Computed values

Compound  Method  Remark  Activation barrier relative to the adsorbed reactant [eV]
the reaction CHCCH* → CHCC* + H* on Mo(111)  optB88-vdW//rev-vdW-DF2  the same calculation in rev-vdW-DF2 missed its lab check  0.73
the reaction CH2C(C)C(C)CHO* → CH2C(C)C(C)CO* + H* on Ru(0001)  RPBE//rev-vdW-DF2  -  0.58